r²SCAN + transition-state theory with a kT/h prefactor run on dangling bond of N3≡Ga• type near the SiO2 interface with both polar faces of GaN, 0.7 Å into the GaN from interface 1, the Ga face, (0001), of GaN against SiO2, total charge 0, reaction: Ga-H + H′2 → Ga-H′ + HH′ (remark: one path at one site in one model; an end point may not be fully relaxed; more than one step, with one saddle converged; not checked against measurements) finished: log10(k_forward [s⁻¹]), ZPE included, at 125 °C = 4.6, log10(k_forward [s⁻¹]), ZPE included, at 400 °C = 8.2
B2GP-PLYP-D3(BJ)//ωB97X-D3(BJ) run on gas-phase ion-pair formation e⁻ + Rh(MeCp)(CO)2 → Rh(CO)2⁺ + MeCp⁻ + e⁻ (remark: not checked against measurements; a ground state's spin is unsure) finished: thermochemical threshold at 0 K = 10.41 eV
RPBE//rev-vdW-DF2 run on reaction Ru(CH2C(CH)CH2)(CO)3* → Ru(CO)3* + CH2C(CH)CH2* on Ru/Si-terminated CsCl-type RuSi(110) (remark: this method puts whole depositions too far uphill) finished: ΔE_r (each adsorbed species calculated separately) = -0.20 eV
LC-ωPBE-D3(BJ)/SMD//B3LYP-D4 run on reaction of the HF2⁻ anion with Zr(OH)2F–OZr(OH)3 (model compound for ZrO2) that cleaves the Zr–O linkage in water, 3 extra explicit H2O, [etchant] = 1 M, incoming ligand coordinates to the metal first (remark: this method missed its lab check; includes the metal's uptake of water; the metal may hold too few waters; forms with a further bridge, which can be much lower, were left out) finished: product-complex free energy at 25 °C, referenced to the free reactants = -136.5 kJ/mol
RPBE run on V in Im-3m, no. 229 finished: length of lattice vector a = 3.0211 Å [observed: a = 3.02 Å (cubic)]
HSE06+rVV10 on r²SCAN+rVV10 geometries run on Pd single atom on pristine 1T-phase HfSe2 monolayer, free-standing (remark: the same calculation in r2SCAN+rVV10 missed its lab check) finished: E_sheet + E_free atom − E_sheet+atom at the most stable site = 3.25 eV
HSE06 (relaxed in HSE06) run on interstitial oxygen in low-density amorphous InGaZnO4 (5.24 g/cm³), peroxo site, q = 0 geometry: d(O–Ga) = 1.86 Å, d(O–In) = 2.18 Å, d(O′–Zn) = 2.02 Å, d(O′–In) = 2.18 Å (remark: a learned potential made the glass; not checked against measurements, and a related check on crystals missed; one site in one model) finished: charge-state transition level (-1/0) under the CBM = 0.55 eV, charge-state transition level (-2/-1) under the CBM = 1.33 eV, charge-state transition level (-2/0) referenced to the VBM = 1.56 eV, charge-state transition level (-1/0) referenced to the VBM = 1.95 eV, charge-state transition level (-2/-1) referenced to the VBM = 1.17 eV
DD-PBE0 on HSE06 geometries run on Si-I, interstitial Fe (Fe_i), charge 0, spin 1, about Td symmetry, nucleus: Si with 4 Si at 2.35 to 2.36 Å, 4.52 Å from the atom with the most spin, mean of 12 alike finished: spin-up minus spin-down electron count in the atom's Voronoi cell = 0.003 electrons